{"compound": "dissociation of adsorbed CH₃N(CH₃)CH₂CHN(CH₃)CH₃ into adsorbed CH₃N(CH₃)CHCHN(CH₃)CH₃ and an adsorbed H atom on Ni-terminated δ-Ni₂Si(100) (axes b < a < c)", "method": "harmonic transition-state theory on optB88-vdW//rev-vdW-DF2", "remark": "the same calculation in rev-vdW-DF2 missed its lab check on barriers", "log10 of the forward rate constant in s⁻¹ at 200 °C": 4.8, "log10 of the forward rate constant in s⁻¹ at 300 °C": 6.4, "log10 of the forward rate constant in s⁻¹ at 400 °C": 7.6, "lg(k_rev/s⁻¹) at 300 °C, site-normalised, unit coverages": 6.2}
{"compound": "reaction CH₃CHCO* + O* → CH₂CHCO* + OH* on the Co(0001) surface", "method": "harmonic transition-state theory on optB88-vdW//rev-vdW-DF2", "remark": "the same calculation in rev-vdW-DF2 missed its lab check on barriers", "log10 of the forward reaction rate per site in s⁻¹ at unit coverages and 200 °C": -0.8, "log10 of the forward reaction rate per site in s⁻¹ at unit coverages and 300 °C": 1.6, "log10 of the forward reaction rate per site in s⁻¹ at unit coverages and 400 °C": 3.3, "lg(k_rev/s⁻¹) at 300 °C, site-normalised, unit coverages": 2.5}
{"compound": "reaction Rh(acac)(CO)2* + O* → Rh(acac)(CO)* + CO2* on Rh(111) precovered with 5.1 O per nm²", "system": "1.57 nm² cell, acac: acetylacetonate", "method": "harmonic transition-state theory on RPBE//rev-vdW-DF2", "remark": "the barrier may be too low, as DFT didn't follow the whole path; DFT didn't follow the whole path; may be too fast, as any rise to the separated fragments isn't counted", "log10 of the forward reaction rate per site in s⁻¹ at unit coverages and 200 °C": -2.6, "log10 of the forward reaction rate per site in s⁻¹ at unit coverages and 300 °C": 0.1, "log10 of the forward reaction rate per site in s⁻¹ at unit coverages and 400 °C": 2.1}
{"compound": "the reaction SiClCH2CHCH2* → CH2CHCH2* + SiCl* on Si-terminated IrSi(011) (axes b < a < c)", "method": "harmonic transition-state theory on RPBE//rev-vdW-DF2", "remark": "no saddle was found on the path", "log10 of the forward rate constant in s⁻¹ at 200 °C": 10.0, "log10 of the forward rate constant in s⁻¹ at 300 °C": 11.0, "log10 of the forward rate constant in s⁻¹ at 400 °C": 11.7, "lg(k_rev/s⁻¹) at 300 °C, site-normalised, unit coverages": 9.2}
{"compound": "decomposition of surface-bound NH₂NH to surface-bound NH₂N and hydrogen adatom on Cu(111)", "method": "harmonic transition-state theory on rev-vdW-DF2", "remark": "this method missed its lab check on barriers", "log10 of the forward rate constant in s⁻¹ at 200 °C": 0.6, "log10 of the forward rate constant in s⁻¹ at 300 °C": 3.0, "log10 of the forward rate constant in s⁻¹ at 400 °C": 4.7, "lg(k_rev/s⁻¹) at 300 °C, site-normalised, unit coverages": 5.8}
{"compound": "surface decomposition of SiI₃N(CH₃)₂* to SiI₂N(CH₃)₂* + I* on the Si termination of tetragonal-phase MoSi₂(112)", "method": "harmonic transition-state theory on optB88-vdW//rev-vdW-DF2", "remark": "the same calculation in rev-vdW-DF2 missed its lab check on barriers", "log10 of the forward rate constant in s⁻¹ at 200 °C": 11.0, "log10 of the forward rate constant in s⁻¹ at 300 °C": 11.3, "log10 of the forward rate constant in s⁻¹ at 400 °C": 11.5, "lg(k_rev/s⁻¹) at 300 °C, site-normalised, unit coverages": -2.5, "log₁₀ of the surface reaction probability per collision from the gas phase at 300 °C": 0.0}
{"compound": "dissociation of adsorbed HI into adsorbed H and I on Al-terminated θ-CuAl₂(001)", "method": "harmonic transition-state theory on r2SCAN+rVV10//rev-vdW-DF2", "remark": "the same calculation in rev-vdW-DF2 missed its lab check on barriers", "log10 of the forward rate constant in s⁻¹ at 200 °C": 12.7, "log10 of the forward rate constant in s⁻¹ at 300 °C": 12.6, "log10 of the forward rate constant in s⁻¹ at 400 °C": 12.6, "lg(k_rev/s⁻¹) at 300 °C, site-normalised, unit coverages": -1.3, "log₁₀ of the surface reaction probability per collision from the gas phase at 300 °C": -0.1}
{"compound": "dissociation of adsorbed HBr into adsorbed Br and H on Al-terminated Al₃Ta(110)", "method": "harmonic transition-state theory on RPBE//rev-vdW-DF2", "log10 of the forward rate constant in s⁻¹ at 200 °C": 11.4, "log10 of the forward rate constant in s⁻¹ at 300 °C": 11.6, "log10 of the forward rate constant in s⁻¹ at 400 °C": 11.7, "log₁₀ of the surface reaction probability per collision from the gas phase at 300 °C": -2.4}
{"compound": "reaction CH₃CH₂C(O)CHCCHCH* + O* → CH₃CH₂C(O)CHCCHC* + OH* on the Ir(211) surface", "method": "harmonic transition-state theory on optB88-vdW//rev-vdW-DF2", "remark": "the same calculation in rev-vdW-DF2 missed its lab check on barriers", "log10 of the forward reaction rate per site in s⁻¹ at unit coverages and 200 °C": -5.2, "log10 of the forward reaction rate per site in s⁻¹ at unit coverages and 300 °C": -2.1, "log10 of the forward reaction rate per site in s⁻¹ at unit coverages and 400 °C": 0.2, "lg(k_rev/s⁻¹) at 300 °C, site-normalised, unit coverages": -1.1}
{"compound": "the reaction Ru(dmpd)2* + O* → Ru(CH3C(CH)CHC(CH2)CH3)(dmpd)* + OH* on Ru(10-15)", "system": "dmpd: 2,4-dimethylpentadienyl", "method": "harmonic transition-state theory on r2SCAN+rVV10//rev-vdW-DF2", "remark": "the same calculation in rev-vdW-DF2 missed its lab check on barriers; a much lower path may exist", "log10 of the forward reaction rate per site in s⁻¹ at unit coverages and 200 °C": -3.6, "log10 of the forward reaction rate per site in s⁻¹ at unit coverages and 300 °C": -0.8, "log10 of the forward reaction rate per site in s⁻¹ at unit coverages and 400 °C": 1.1, "lg(k_rev/s⁻¹) at 300 °C, site-normalised, unit coverages": -12.1}
{"compound": "decomposition Al(CH₃)BrCl* → Al(CH₃)Cl* + Br* over Al-terminated γ-TiAl(110)", "method": "harmonic transition-state theory on RPBE//rev-vdW-DF2", "log10 of the forward rate constant in s⁻¹ at 200 °C": 11.0, "log10 of the forward rate constant in s⁻¹ at 300 °C": 11.3, "log10 of the forward rate constant in s⁻¹ at 400 °C": 11.4, "lg(k_rev/s⁻¹) at 300 °C, site-normalised, unit coverages": 11.4, "log₁₀ of the surface reaction probability per collision from the gas phase at 300 °C": 0.0}
{"compound": "reaction MoF₂* + H* → MoF* + HF* on the Mo(321) surface", "method": "harmonic transition-state theory on optB88-vdW//rev-vdW-DF2", "remark": "the same calculation in rev-vdW-DF2 missed its lab check on barriers; the path may rise further; only an estimate, as no saddle converged", "log10 of the forward reaction rate per site in s⁻¹ at unit coverages and 200 °C": -10.1, "log10 of the forward reaction rate per site in s⁻¹ at unit coverages and 300 °C": -6.2, "log10 of the forward reaction rate per site in s⁻¹ at unit coverages and 400 °C": -3.4, "lg(k_rev/s⁻¹) at 300 °C, site-normalised, unit coverages": 6.4}
{"compound": "loss of one O atom from adsorbed CO₂ to the Ni/Si-terminated NiSi(111) surface, leaving CO* and O*", "method": "harmonic transition-state theory on RPBE//rev-vdW-DF2", "log10 of the forward rate constant in s⁻¹ at 200 °C": 7.9, "log10 of the forward rate constant in s⁻¹ at 300 °C": 8.9, "log10 of the forward rate constant in s⁻¹ at 400 °C": 9.6, "lg(k_rev/s⁻¹) at 300 °C, site-normalised, unit coverages": 3.2, "log₁₀ of the surface reaction probability per collision from the gas phase at 300 °C": -4.8}
{"compound": "loss of one Cl atom from adsorbed Al(C₂H₅)Cl₂ to the Al/Ir-terminated IrAl(110) surface, leaving Al(C₂H₅)Cl* and Cl*", "method": "harmonic transition-state theory on optB88-vdW//rev-vdW-DF2", "remark": "the same calculation in rev-vdW-DF2 missed its lab check on barriers", "log10 of the forward rate constant in s⁻¹ at 200 °C": 9.2, "log10 of the forward rate constant in s⁻¹ at 300 °C": 9.9, "log10 of the forward rate constant in s⁻¹ at 400 °C": 10.3, "lg(k_rev/s⁻¹) at 300 °C, site-normalised, unit coverages": 10.3, "log₁₀ of the surface reaction probability per collision from the gas phase at 300 °C": 0.0}
{"compound": "the reaction Co(tmeda)Cl2* + Si* → Co(tmeda)Cl* + SiCl* on Si-terminated CoSi2(111)", "system": "tmeda: tetramethylethylenediamine", "method": "harmonic transition-state theory on rev-vdW-DF2", "remark": "this method missed its lab check on barriers; only an estimate, as no saddle converged", "log10 of the forward reaction rate per site in s⁻¹ at unit coverages and 200 °C": 8.0, "log10 of the forward reaction rate per site in s⁻¹ at unit coverages and 300 °C": 8.4, "log10 of the forward reaction rate per site in s⁻¹ at unit coverages and 400 °C": 8.8, "lg(k_rev/s⁻¹) at 300 °C, site-normalised, unit coverages": 0.4}
{"compound": "Ni(C₂H₅)Cl* fragmentation step giving NiCl* + C₂H₅* on an Ni(111) slab", "method": "harmonic transition-state theory on r2SCAN+rVV10//rev-vdW-DF2", "remark": "the same calculation in rev-vdW-DF2 missed its lab check on barriers", "log10 of the forward rate constant in s⁻¹ at 200 °C": 6.1, "log10 of the forward rate constant in s⁻¹ at 300 °C": 7.2, "log10 of the forward rate constant in s⁻¹ at 400 °C": 8.0, "lg(k_rev/s⁻¹) at 300 °C, site-normalised, unit coverages": 9.7}
{"compound": "hydrogen transfer from adsorbed Ta(NH₃)Br₂ to the N-terminated ε-TaN(10-11) surface to form adsorbed Ta(NH₂)Br₂", "method": "harmonic transition-state theory on optB88-vdW//rev-vdW-DF2", "remark": "the same calculation in rev-vdW-DF2 missed its lab check on barriers", "log10 of the forward rate constant in s⁻¹ at 200 °C": 3.7, "log10 of the forward rate constant in s⁻¹ at 300 °C": 5.1, "log10 of the forward rate constant in s⁻¹ at 400 °C": 6.0, "lg(k_rev/s⁻¹) at 300 °C, site-normalised, unit coverages": -6.8}
{"compound": "surface reaction Al(N(CH₃)₂)2(ads) + RuCl₄(ads) → Al(N(CH₃)₂)2Cl(ads) + RuCl₃(ads) on Al-terminated RuAl(100)", "method": "harmonic transition-state theory on optB88-vdW//rev-vdW-DF2", "remark": "the same calculation in rev-vdW-DF2 missed its lab check on barriers; close to its periodic image, so may depend on the cell's size", "log10 of the forward reaction rate per site in s⁻¹ at unit coverages and 200 °C": 12.3, "log10 of the forward reaction rate per site in s⁻¹ at unit coverages and 300 °C": 12.3, "log10 of the forward reaction rate per site in s⁻¹ at unit coverages and 400 °C": 12.4}
{"compound": "the reaction SiIN(C(CH3)(NCH(CH3)2))(CH(CH3)2)* → iPr-amd* + SiI* on Co/Si-terminated CoSi(100)", "system": "iPr-amd: N,N'-diisopropylacetamidinate", "method": "harmonic transition-state theory on RPBE//rev-vdW-DF2", "remark": "no saddle, as the path falls straight to the products", "log10 of the forward rate constant in s⁻¹ at 200 °C": 9.8, "log10 of the forward rate constant in s⁻¹ at 300 °C": 10.3, "log10 of the forward rate constant in s⁻¹ at 400 °C": 10.7, "lg(k_rev/s⁻¹) at 300 °C, site-normalised, unit coverages": 4.1}
{"compound": "reaction N2H4* → 2 NH2* on Mo/N-terminated β-Mo2N(001)", "method": "harmonic transition-state theory on r2SCAN+rVV10//rev-vdW-DF2", "remark": "the same calculation in rev-vdW-DF2 missed its lab check on barriers", "log10 of the forward rate constant in s⁻¹ at 200 °C": 10.8, "log10 of the forward rate constant in s⁻¹ at 300 °C": 11.2, "log10 of the forward rate constant in s⁻¹ at 400 °C": 11.6, "lg(k_rev/s⁻¹) at 300 °C, site-normalised, unit coverages": -10.3, "log₁₀ of the surface reaction probability per collision from the gas phase at 300 °C": 0.0}
{"compound": "reaction AlH(CH₃)₂* + ScCl₃* → AlH(CH₃)₂Cl* + ScCl₂* on the Al/Sc-terminated Al₃Sc(111) surface", "method": "harmonic transition-state theory on RPBE//rev-vdW-DF2", "remark": "the saddle has no imaginary mode on a rigid slab", "log10 of the forward reaction rate per site in s⁻¹ at unit coverages and 200 °C": 1.4, "log10 of the forward reaction rate per site in s⁻¹ at unit coverages and 300 °C": 3.5, "log10 of the forward reaction rate per site in s⁻¹ at unit coverages and 400 °C": 5.0, "lg(k_rev/s⁻¹) at 300 °C, site-normalised, unit coverages": 9.4}
{"compound": "conversion of adsorbed NH₃ and adsorbed oxygen into adsorbed NH₂ and adsorbed OH on Al/Ni-terminated NiAl(110)", "method": "harmonic transition-state theory on optB88-vdW//rev-vdW-DF2", "remark": "the same calculation in rev-vdW-DF2 missed its lab check on barriers", "log10 of the forward reaction rate per site in s⁻¹ at unit coverages and 200 °C": 4.0, "log10 of the forward reaction rate per site in s⁻¹ at unit coverages and 300 °C": 5.4, "log10 of the forward reaction rate per site in s⁻¹ at unit coverages and 400 °C": 6.4, "lg(k_rev/s⁻¹) at 300 °C, site-normalised, unit coverages": 9.9}
{"compound": "Al(C₂H₅)₃Cl* → Al(C₂H₅)₃* + Cl* on the Al-terminated Al₃Ti(110) surface", "method": "harmonic transition-state theory on RPBE//rev-vdW-DF2", "remark": "only an estimate, as no saddle converged; a reactant or product has no intact minimum; further bonds break past the saddle", "log10 of the forward rate constant in s⁻¹ at 200 °C": 8.7, "log10 of the forward rate constant in s⁻¹ at 300 °C": 9.5, "log10 of the forward rate constant in s⁻¹ at 400 °C": 10.1}